{"compound": "Cs2RhCl5", "space_group": "P4/mmm", "method": "SCAN+rVV10", "remark": "doubtful", "degree of spin polarisation around E_F [%]": -35.09}
{"compound": "Mo2 Nb1 Se4 Te2", "space_group": "P-6m2, hexagonal", "method": "r2SCAN+D3(BJ)", "degree of spin polarisation around E_F [%]": 5.42}
{"compound": "In2 Pu1", "space_group": "Fd-3m, cubic", "method": "LDA", "degree of spin polarisation around E_F [%]": 83.21, "Hill-averaged shear modulus G_H [GPa]": 26.68, "Hill-averaged Young's modulus [GPa]": 71.23, "elastic tensor component C11 [GPa]": 119.2, "elastic tensor component C12 [GPa]": 48.46, "elastic tensor component C44 [GPa]": 22.06}
{"compound": "NbCo6Ti5", "space_group": "Cmmm", "system": "at 8 GPa", "method": "PBEsol", "degree of spin polarisation around E_F [%]": 5.52, "largest single-site spin moment (m_max) [μ_B]": 0.646}